Simulation summary

According to HSE06, YVO4 (I41/amd) has a calculated VBM–CBM gap of 4.46 eV. When it is measured, the optical gap is 4.0 eV (approximate absorption edge).
According to HSE06, MgTi₂O₄ (#227) has a lowest zone-center optical phonon frequency (negative if imaginary) of -69.68 1/cm.
At the Hartree-Fock level, alpha-oxygen (O) (external pressure of 6 GPa) shows a calculated VBM–CBM gap of 14.71 eV.
At the r²SCAN level, CoNiGeSi₃ (#160) ([0001] axis strained uniaxially by +1.6%) shows a density of states within about 0.2 eV of the Fermi energy of 0.198 states/eV per atom, a strain energy of 2.306 meV atom⁻¹ and a tension-positive uniaxial stress of 3.535 GPa.
At the r²SCAN level, B3AlSb4 (Pm) shows a volume of 20.8 Å^3/atom.
According to rVV10+SOC, HfWSe2Te2 (P-6m2) (on the lattice of VWSe2Te2) has a density of states within about 0.2 eV of the Fermi energy of 0.625 states/eV per atom.
At the PBEsol level, TiNbMoIr (F-43m) shows a C44 of 94.42 GPa, a ν_VRH of 0.298, an isotropic aggregate V_P of 5.863 km/s, an aggregate shear-wave velocity V_S of 3.146 km/s and a Debye temperature from elastic constants of 420.5 K.
According to PBEsol, BaSrPt₂Ge₆ (#38) (remark: without LO-TO splitting) has a highest-frequency Γ mode without LO–TO splitting of 239 1/cm.
At the HSE06 level, HfZrS2Te2 (P-3m1) (+1.5% biaxial strain in the (0001) plane) shows a density of states within about 0.2 eV of the Fermi energy of 0.226 states/eV per atom.
According to RPA@r2SCAN, PbB₂Se₂S₂ (#5) has a ΔH_mix relative to PbB₂Se₄ (I422) and PbB₂S₄ (I422) of 8.400 meV atom⁻¹.
According to PBEsol, In4GaP4As (I-4m2) (at 1 GPa) has a lowest zone-center optical phonon frequency (negative if imaginary) of 44.67 1/cm.
At the PBEsol level, InGaAl3Sb5 (Imm2) (remark: doubtful) shows an ε(0) of 17.4.
At the HSE06 level, Sc₂TiZnC (#123) shows an incompressibility of 118 GPa.
According to PET-MAD-S 1.6 (machine-learned potential), Zr₃RhIn₃Ge₂ (#189) (remark: without LO-TO splitting) has a highest-frequency Γ mode without LO–TO splitting of 236 1/cm.
At the PET-OMat-S (machine-learned potential) level, Co₃Ag₂Cu₃ (#156) shows a C44 of 28.10 GPa, a ν_VRH of 0.360, an isotropic aggregate V_P of 4.581 km/s, an aggregate shear-wave velocity V_S of 2.143 km/s and a Debye temperature from elastic constants of 304.7 K.
At the r²SCAN level, AuInGe₂O₆ (#146) shows a density of states within about 0.2 eV of the Fermi energy of 0.247 states/eV per atom.
According to HSE06, GaScAl₃N₅ (#1) has a density ρ of 3.897 g/cm3, an avg. NN distance r_NN of 1.917 angstrom, an a-axis lattice constant of 4.506 angstrom, a b of 5.481 angstrom, a cell length c of 5.510 angstrom and an average distance from Al to its 4 nearest neighbors of 1.899 angstrom.
At the AM05 level, CdZnSi₂Sb₂P₂ (#5) shows a heat of formation of -0.03 eV atom⁻¹.
According to SCAN0, Zn3SnSe4 (I-42m) has a volume of 25.7 Å^3/atom.
At the PBEsol+SOC level, MgMo₂Se₄ (#227) (remark: not the ground state) shows a total magnetic moment per atom of 0.81 μB per atom.
At the PBEsol+DMFT level, CsTl₂NbTe₄ (#121) shows a long-time d-shell moment in the paramagnet (maximum over sites) of 0.000 μB and a maximum instantaneous local moment of a d shell of 1.725 μB.
At the HISS level, ScTaB₄ (#71) shows a volume of 9.2 Å^3/atom.
At the HSE06 level, LaAlH₆ (#225) shows a lowest zone-center optical phonon frequency (negative if imaginary) of -248.9 1/cm.
At the HSE06 level, AlSF (#129) shows a volume of 14.7 Å^3/atom.
According to PET-OMat-S (machine-learned potential), Sc₂HfCu (#123) has a heat of formation of -0.11 eV atom⁻¹.
According to HISS, NiAs-type TiSe (P63/mmc) (-2% biaxial strain in the (11-20) plane) has a calculated VBM–CBM gap of 0.00 eV.
At the r2SCAN+D3(BJ) level, SbSeCl (#12) (+3% biaxial (100) strain at constant perpendicular cell length) shows a calculated minimum vertical band gap of 1.613 eV.
According to PBEsol, Sr₂HgGe (#225) has a heat of formation of -0.61 eV atom⁻¹.
At the r²SCAN level, stannite Ag2CdGeSe4 (I-42m) (remark: doubtful: the gap is so narrow that the bands may be inverted) shows a CBM effective mass of 0.06 m_0.
According to N12, D022 TaPd₃ has a calculated VBM–CBM gap of 0.00 eV.
At the evGW0@r2SCAN level, Mg2SSe (R-3m) (-0.5% biaxial strain in the (0001) plane) shows a calculated VBM–CBM gap of 3.60 eV.
According to r2SCAN+D3(BJ), Pt₃STeSe₄ (#1) has a heat of formation of -0.44 eV atom⁻¹.